{"formula": "CdHgSeTe", "sg": "R3m", "case": "(11-20) surface, 8.9 Å film", "xc": "GGA-PBE", "electron affinity χ [eV]": 4.20}
{"formula": "Ge2SSe", "sg": "Pmc21", "case": "sheet, 3 layers", "xc": "HSE06@PBE", "remark": "doubtful", "electron affinity χ [eV]": 3.23}
{"formula": "SnPb2Ge3(100) surface", "sg": "I-4m2", "case": "d_slab = 4.5 Å", "xc": "GGA-PBE", "electron affinity χ [eV]": 4.02}
{"formula": "SnGe3S2Se6", "case": "isolated sheet", "xc": "r²SCAN", "remark": "doubtful", "electron affinity χ [eV]": 5.59}
{"formula": "CaBe2As2", "sg": "P-3m1", "case": "(11-20) surface, 5.8 Å film", "xc": "HSE06@PBE", "electron affinity χ [eV]": 3.10}
{"formula": "ZnO(100) surface", "sg": "P4_2/mnm", "case": "d_slab = 11.0 Å", "xc": "MS2", "electron affinity χ [eV]": 4.70, "measured": "ZnO (P63mc): electron affinity 4.2 eV"}
{"formula": "MgV2O6(110) surface", "sg": "C2/m", "case": "d_slab = 9.8 Å", "xc": "LAK", "electron affinity χ [eV]": 4.97}
{"formula": "InS", "sg": "P6_3/mmc", "case": "isolated sheet, 2L", "xc": "LDA", "electron affinity χ [eV]": 4.97}
{"formula": "Al2PAs(100) surface", "sg": "Pmn2_1", "case": "d_slab = 3.9 Å", "xc": "WC", "electron affinity χ [eV]": 3.78}
{"formula": "YNbO4(001) surface", "sg": "P2/c", "case": "d_slab = 10.5 Å", "xc": "rVV10", "electron affinity χ [eV]": 3.73}
{"formula": "SrCaPBr", "case": "slab model of the (110) surface, thickness: approx. 9 Å, indexing: ordered cell", "xc": "GGA-PBEsol", "electron affinity χ [eV]": 2.80}
{"formula": "MoTe2", "case": "isolated sheet", "xc": "SCAN", "electron affinity χ [eV]": 3.74}